HSE06 on r2SCAN geometries gives a Zn atom (bonded to 4 O; 2.50 Å from the defect) at interstitial H (charge -1; as H on metal; nearest metals Zn at 1.7 Å, In at 1.9 Å, Zn at 2.5 Å, Ga at 3.0 Å and In at 3.1 Å) in amorphous In-Ga-Zn oxide (In:Ga:Zn = 3:1:1) (remark: such values missed their lab check; a learned potential made the glass; usually not the lowest form at this charge) a ⁶⁷Zn NQCC (C_Q) of -18.6 MHz.
r2SCAN with spin–orbit coupling gives YRu2Ge2 in I4/mmm (r2SCAN structure) a (ρ₀λ)_a, constant mean free path of 19.1 ×10⁻¹⁶ Ω m², a product of bulk resistivity and electron mean free path for current along c, with constant mean free path of 10.8 ×10⁻¹⁶ Ω m² and a ρλ product (constant mean free path, from the direction-averaged conductivity) of 15.2 ×10⁻¹⁶ Ω m².
r2SCAN+rVV10 gives the etch reaction 1/2 Ga2O3(s) + 3 HCl(g) + CO(g) → GaCl3(CO)(g) + 1.5 H2O(g) of Ga2O3 bulk phase in C2/m a total reaction energy per atom removed of -0.35 eV.
PBE0-D3(BJ)/SMD//B3LYP-D4 gives Si-N acid hydrolysis of Si(OSiH3)(NH2)2-NHSiH3 (SiON cluster model) by H3O⁺(aq) (microsolvated by 3 extra waters, 1 mol/L etchant, associative route) (remark: this method missed its lab check; the change with temperature is unreliable; probably overstates the barrier, as another protonated group would leave first; ωB97M-V's Si-N barriers are far below those from measured etch rates) a log₁₀(k_TST/s⁻¹) per bond (80 °C, [etchant] = 1 M) of 6.0 and a log₁₀(k_TST/s⁻¹) per bond (160 °C, [etchant] = 1 M) of 6.9.
ωB97M-V/SMD//B3LYP-D4 gives the second intermediate in the aqueous cleavage of the B-F bond of [B(OH)3-F]⁻ by water (helped by HF) (3 further explicit waters, etchant at 1 mol/L, dissociative path; at this point: with the bond broken and nothing in its place) a q_IAO(central B) of 0.96 e and a leaving-fluorine IAO charge of -0.59 e.
rev-vdW-DF2 predicts that the band of the antisymmetric Si-Cl stretch of Cl bonded to Si (one mode per cell) at the reacting site after the step SiCl2(g) → SiCl2* (at the two atoms of one dimer (bare Ge and bare Ge)) on otherwise H-passivated Si(001)-(2×1) surface (cell area 2.4 nm²) (remark: the product may have lower forms) has a harmonic wavenumber of 543 cm⁻¹.
HSE06 on r2SCAN geometries predicts that an H atom (of a hydroxyl; nearest O at 0.970 and 2.22 Å; its O has Zn at 2.05 Å (which has 4 O), In at 2.37 Å (5 O), In at 2.41 Å (6 O)) at interstitial H (charge -1; as a hydroxyl; nearest metals Zn at 2.4 Å, Zn at 2.5 Å, In at 2.6 Å, In at 2.6 Å and In at 3.1 Å) in amorphous mixed oxide of indium, gallium and zinc in the atomic proportions 5:1:6 (remark: such values missed their lab check, which had only other elements; a learned potential made the glass; it may ionize in a larger cell; metals trap two of the electrons, and in HSE06 such forms are almost never as stable as charge +1; includes a lasting rearrangement of the glass) has a ²H quadrupole coupling constant C_Q of 0.293 MHz and an asymmetry parameter η of the electric field gradient tensor of 0.04.
ωB97M-V//ωB97X-D3(BJ) predicts that the gas-phase dissociative ionization e⁻ + AlF2Br → AlF2 + Br⁺ + 2 e⁻ (remark: not checked against measurements) has a thermodynamic threshold (T = 0 K) of 15.98 eV.
HSE06 predicts that interstitial O near the interfaces of the HfO2/SiO2/Si(001) structure (1.1 Å into the amorphous SiO2 film, measured from interface 1 (top (001) surface of Si in contact with SiO2), bonds to Si: 2 at charge 0, 2 at charge -2) (remark: one site in one model; shallow levels aren't counted; the defect moves or rebonds away from this site; its depth differs with its charge) has a most stable defect charge state with the Fermi energy at the top of the silicon valence band of 0.00 e and a defect charge state with the Fermi level at the Si conduction band edge of -2 e.
ωB97M-V//ωB97X-D3(BJ) gives gaseous Bi(OMe)2 (name: dimethoxobismuth) an E(cation, optimized) − E(cation, neutral geometry) of -0.57 eV and an anion relaxation energy (E_relaxed − E_neutral geometry) of -0.20 eV.
r2SCAN on r2SCAN+rVV10 geometries predicts that an N atom (in CH3N; bonded to C, and to 3 Mo of the surface) of the adsorbed product of the step NMe2* → NMe* + CH3* (earlier: NMe2 is adsorbed alone) on bare Mo(110) (coverage 0.89 per nm²) (remark: the product may have lower forms) has a ground-state partial charge on N from Bader analysis of -1.33 e, a final-state Bader charge of N, including the core-hole charge of -1.25 e and a gain in QTAIM electron population of the adsorbate due to the core hole (exaggerates the charge transfer) of 0.76.
DD-RSH-CAM gives Co_Hf in monoclinic hafnium dioxide (remark: this method missed its lab check) a max. stable charge state q of 1 e and a lowest stable defect charge state of -2 e.
PBEsol (partly with r2SCAN force constants) + T-matrix and Boltzmann transport predicts that O_i in cubic gallium(III) phosphide (neutral charge state) (remark: the same calculation in r2SCAN missed its lab check; rough, as an atom is too loosely held to be harmonic) has a κL at 300 K with 1 × 10¹⁷ defects/cm³ of 96.8 W/m·K, a lattice thermal conductivity at 300 K for a defect concentration of 1 × 10¹⁸ cm⁻³ of 95.4 W/m·K, a phonon contribution to the thermal conductivity at 300 K with 1 × 10¹⁹ defects per cm³ of 84.9 W/m·K, a lattice thermal conductivity at 300 K for a defect concentration of 1 × 10²⁰ cm⁻³ of 51.2 W/m·K and a lattice thermal conductivity at 300 K for a defect concentration of 1 × 10²¹ cm⁻³ of 18.8 W/m·K.
binary-encounter-Bethe (BEB) theory on Hartree-Fock orbitals with an ωB97M-V threshold gives gaseous Pt(MeCp)Me (name: methyl(methylcyclopentadienyl)platinum) (remark: not checked against measurements; Hartree-Fock's electronic state may differ from DFT's; a ground state's spin is unsure) a kiz (Maxwellian, Te = 2 eV) of 1.1e-15 m³/s, a kiz (Maxwellian, Te = 3 eV) of 6.6e-15 m³/s, a kiz (Maxwellian, Te = 5 eV) of 3.6e-14 m³/s and a kiz (Maxwellian, Te = 10 eV) of 1.7e-13 m³/s.
ωB97M-V//ωB97X-D3(BJ) gives InHCl⁻(g) → InH(g) + Cl⁻(g) (remark: not checked against measurements) a dissociation energy at 0 K of 1.32 eV.
PBE0-D3(BJ) on r2SCAN+rVV10 geometries predicts that the reaction Si-C + H2O → Si-OH + H-C of one molecule with one Si-C bond in hydrogenated amorphous SiCN with 39 atomic percent hydrogen (simulated as Si36N22C28H54) (one reaction site picked for a low-lying product, bond length 1.89 Å, first shell of the attacked Si: 1 H, 1 N and 2 C, of the leaving C: 1 H and 3 Si at 90°, 110° and 146° to the bond) (remark: barely checked against measurements; the glass is a bond-switching model; probably about 0.2 eV too low, to judge by coupled cluster on molecules) has a relative TS energy ΔETS (w.r.t. the gas-phase reactant and guest-free glass) of 1.47 eV and a barrier to reaction from the molecule's energetically most favourable state beside the bond of 1.86 eV.